DFT results

| Crystal | Symmetry | System | Theory | Result |
|---|---|---|---|---|
| ScBiSe | Pnma, orthorhombic | - | r2SCAN meta-GGA | net spin moment 0.0 μB per atom |
| Ir3Si | I4/mcm, tetragonal | (001) slab | DFT (PBEsol) | surface energy per unit area 2.9 J m-2 |
| Sr2TaNb4O9 | P4/mmm | - | r2SCAN+rVV10, from the optical spectrum | ħω_p (Drude) 3.05 eV |
| SnCu2Th2 | P4/mbm, tetragonal | spin-orbit: if heavy | the bands' velocities (r2SCAN, with PBEsol's spin-orbit correction) | plasma frequency ωp (r²SCAN, with any spin-orbit correction) 3.23 eV |